Simulation summary

DFT (LDA) predicts that a parallel bilayer of WSi2N4 in AbBcBbA AbBcBbA stacking (stacking listed bottom to top, anions in uppercase) (remark: not checked against measurements) has an energy relative to AbBcBbA BcCaCcB stacking of 41.84 meV per unit cell and an interlayer spacing d (between the facing atomic planes) of 3.636 Å.